First-principles data

Ru adatom on the Al-terminated (101) surface of Os2Al3-type Ru2Al3, ideal cut, lowest-energy termination / RPBE (remark: the same calculation in r2SCAN missed its lab check on pure metals' adatoms; its lowest form is Ru on Al's site plus Al adatom; may include the magnetism of the slab's underside; uses lower magnetic states in which it wasn't relaxed; this ideal face wouldn't be stable in equilibrium) / migration barrier (along [010]) 0.96 eV / activation energy of diffusion, formation plus migration (along [010], stoichiometric crystal at 300 °C) 2.17 eV / saddle-point energy relative to the unreconstructed defect (along [010]) 0.85 eV / migration barrier (across [010]) 1.77 eV / activation energy of diffusion, formation plus migration (across [010], stoichiometric crystal at 300 °C) 2.98 eV / saddle-point energy relative to the unreconstructed defect (across [010]) 1.66 eV
amorphous InGaZnO4 of low density (5.53 g/cm³), In atom (bonded to 5 O; to 6 O without the defect; 2.23 Å from the defect) at an O vacancy (charge +2; the missing O was bonded to 3 In and 1 Zn; nearest metals In at 2.2 Å, In at 2.4 Å, In at 2.8 Å, In at 3.3 Å and Zn at 3.5 Å) / HSE06 on r2SCAN geometries (remark: such values missed their lab check, which had only other elements; a learned potential made the glass; includes a lasting rearrangement of the glass) / quadrupole coupling C_Q of ¹¹⁵In 399 MHz
h-BN (P63/mmc), interstitial H, at the measured lattice, charge 0, spin 1/2, about C3v symmetry, nucleus: N with 3 B at 1.44 to 1.48 Å, 2.13 Å from the atom with the most spin, mean of 3 alike / PBEsol on HSE06 geometries (remark: this charge is never the stable one) / isotropic ¹⁴N hyperfine coupling a 10.3 MHz / axial ¹⁴N hyperfine coupling b (A∥ = a + 2b) 5.86 MHz / quadrupole coupling eQVzz/h of ¹⁴N 0.66 MHz / net spin on the atom (in its Voronoi cell) 0.109 electrons
isolated Pb atom on substrate-free 1T-ZrS2 single layer with a cross-layer S vacancy pair on nearest-neighbour top and bottom sites / rev-vdW-DF2 on r2SCAN+rVV10 geometries (remark: the same calculation in r2SCAN+rVV10 missed its lab check; may not be converged; the empty opening is metastable) / energy relative to the free atom (at the transition state for passing through) -1.67 eV / energy relative to an adatom on the pristine sheet (at the transition state for passing through) 0.91 eV
monoclinic ZrO2 (P21/c), Cr on Zr's site, net spin 3 μB at charge -1 and 4 μB at charge -2 / r2SCAN + one-dimensional multiphonon theory with HSE06 coupling (remark: one vibration describes it poorly; the host also self-traps holes; from an extrapolated curve; other routes probably dominate; such values missed their lab check badly, and real capture can be far faster) / direct multiphonon capture cross-section at 300 K (hole capture at charge -2) 7.3e-23 cm²
reaction CCCC* → 2 C2* on Al-terminated γ-TiAl(110) / r2SCAN+rVV10//rev-vdW-DF2 (remark: not checked against measurements; the slab's lower magnetic state isn't used) / reaction energy (each species adsorbed separately) 0.19 eV
orthorhombic Pbcn HfO2, stress-free / DFT-PBEsol / computed band gap 4.76 eV
substitutional Al impurity at a lattice site 2.2 Å beneath the (0001) surface of Ti / r2SCAN+rVV10 on rescaled rev-vdW-DF2 geometries (remark: the same calculation in rev-vdW-DF2 missed its lab check on pure metals; magnetic, but relaxed without spin) / substitution energy (Al taken from solid Al, Ti returned to solid Ti) -0.94 eV / segregation energy (from the like site 4.5 Å deep, negative if this site is favored) 0.14 eV
Si (Fd-3m) with Al on 3.12% of the Si sites (1.5×10²¹ cm⁻³), periodic array of neutral dopants, at the undoped r2SCAN lattice, no spin-orbit coupling / HSE06 on r2SCAN geometries (remark: this method missed its lab check) / optical effective mass of the holes 0.396 m_e / unscreened plasma energy 2.32 eV
the gas-phase reaction MoH2Cp2 + Si(NH2)4 → MoH2(NHSi(NH2)3)Cp + CpH, second reactant: a molecular model of an amino group; surface modeled: silicon nitride / ωB97M-V//ωB97X-D3(BJ) (remark: not checked against measurements; the new group bends back onto the metal, which a surface may not allow) / reaction enthalpy at 298 K 145.6 kJ/mol / Gibbs energy of reaction at 100 °C and 1 bar 136.4 kJ/mol / Gibbs energy of reaction at 200 °C and 1 bar 134.6 kJ/mol / Gibbs energy of reaction at 300 °C and 1 bar 133.1 kJ/mol / Gibbs energy of reaction at 400 °C and 1 bar 131.6 kJ/mol
AlB2-type HfB2 (P6/mmm), r2SCAN structure / hybrid DFT (HSE06) / mean Fermi velocity 11.4 ×10⁵ m/s
free pair of neutral selenium and iodine atoms, lowest electronic state found, head-on collision, by centre-of-mass energy / scalar-relativistic PBE0 (remark: not checked against measurements) / distance of closest approach (at 1000 eV) 0.677 Å / distance of closest approach (at 3000 eV) 0.476 Å
amorphous In-Ga-Zn oxide (In:Ga:Zn = 2:1:1), In atom (with a share of the trapped electrons; neighbours O at 2.09, 2.13, 2.18 and 2.41 Å; nearest metal In at 2.86 Å; 1.47 Å from the defect) at an O vacancy (charge 0; the missing O was bonded to 3 In and 1 Ga; nearest metals In at 1.5 Å, In at 1.9 Å, Ga at 2.4 Å, In at 2.8 Å and Zn at 3.2 Å) / DFT (r2SCAN) (remark: such values missed their lab check, which had only other elements; a learned potential made the glass; includes a lasting rearrangement of the glass) / quadrupole coupling C_Q of ¹¹⁵In 251 MHz / field-gradient asymmetry η 0.06
SiO(ads) → O(ads) + Si(ads) on PtSi(011) (Si termination, cell axes b < a < c) / harmonic transition-state theory on optB88-vdW//rev-vdW-DF2 (remark: the same calculation in rev-vdW-DF2 missed its lab check on barriers) / log10 of the forward rate constant in s⁻¹ (200 °C) 1.1 / log10 of the forward rate constant in s⁻¹ (300 °C) 3.2 / log10 of the forward rate constant in s⁻¹ (400 °C) 4.7 / log10 of the reaction probability per collision from the gas (300 °C) 0.0
dried a-SiO2 with strained, exposed Si atoms and 1.4 free OH groups per nm², C atom (in C6H15O3Si; bonded to 2 H, O and C; one of 3 alike) of reacted Si(OEt)4 (split into C6H15O3Si (on O) and C2H5O (on Si)), coverage 0.69 per nm² / HSE06 ΔSCF on r2SCAN+rVV10 geometries (remark: not checked against measurements; one small patch, and a learned potential made the glass; the surface is metastable, as it has a lower form; other products may be lower) / core-level C 1s binding-energy shift (relative to C bonded to 2 H, O and C in gaseous Si(OEt)4) 0.35 eV
near-interface O vacancy with 2 N substituted for 2 O beside it, for amorphous Al2O3 on amorphous InGaZnO4, 2.4 Å into the amorphous InGaZnO4 from interface 1 / hybrid DFT (HSE06) (remark: one site in one model; the defect moves or rebonds away from this site) / net spin moment (charge state +3) 1 μB / largest Hirshfeld spin of one atom, on N (charge state +3) 0.42 μB